Computed values

When the (100) surface plane of CuLi5O4 (space group C2/m, No. 12) (slab thickness = 8.9 Å) is calculated with PBEsol, the electron affinity (EA) is 4.73 eV.

We ran N12 on Ag_{i}⁰ in In2AgAuNi (space group P3m1, No. 156) (30-atom supercell, elemental reference states) (remark: doubtful: it includes the strain energy of another functional's geometry) and found that its defect formation energy is -0.44 eV.

When Pd14MgSb (space group P4/mmm, No. 123) is calculated with WC, the DOS within ~0.4 eV of EF is 1.170 states/eV per atom.

We ran PBEsol on Te_{Ge} in GeCu2O4 (space group Fddd, No. 70) (substitution level 1/4) (remark: not the ground state) and found that its DOS within ~0.4 eV of EF is 0.302 states/eV per atom, its spin polarization ratio near the Fermi energy is -20.51 %, its total magnetization of the cell is 3.905 Bohr magnetons and its largest single-site spin moment (m_max) is 0.555 Bohr magnetons.

We ran sX-LDA on Mg3La (space group P63/mmc) and found that its calculated VBM–CBM gap is 0.00 eV. Measurements on Mg3La (Fm-3m) find a band gap of 0 eV (a metal, no gap).

We ran r²SCAN+D4 on the (010) surface of CdZn2Te3 (space group Imm2) (19.7 Å film) and found that its VBM depth below vacuum is 5.42 eV.

We ran PBEsol on Al4Ti7NaN4 (space group P-3m1, No. 164) (mid pair) and found that its DOS within ~0.4 eV of EF is 0.448 states/eV per atom and its pair interaction energy E_int (negative values indicate attraction) is 0.329 eV.

We ran PBEsol+DMFT on Cu_{Ir} (6-fold site) in Ir7Mn4Ge6 (space group Im-3m, No. 229) (substitution level 1/14) (remark: not the ground state) and found that its largest paramagnetic-state d-shell local moment at long times is 3.845 Bohr magnetons and its largest instantaneous d-shell moment m_inst is 3.955 Bohr magnetons.

We ran MACE-MPA-0 (machine-learned potential) on the (100) surface plane of Sn2Ti2Sc2O (space group I4/mmm, No. 139) (slab thickness = 8.2 Å) and found that its surface energy σ is 1.24 J/m^2.

We ran SOGGA on In_{Ge} (site 1 of 4) in Ge3C2 (space group I-4m2, No. 119) (8.33% In-doped) and found that its DOS within ~0.4 eV of EF is 0.090 states/eV per atom.

When V_{Br}⁰ (site 1 of 2) in CuCsBr3 (space group I4/mmm, No. 139) (30 atoms per supercell) is calculated with r²SCAN, the largest single-site spin moment (m_max) is 0.290 Bohr magnetons.

When P_{O} (next to 1 Te) in γ-TeO2 (12.5% P-doped) is calculated with PBEsol (remark: doubtful: it relaxed to a cell whose proportions differ from the given one's by over 8%), the total magnetization of the cell is 1 Bohr magnetons and the largest single-site spin moment (m_max) is 0.481 Bohr magnetons.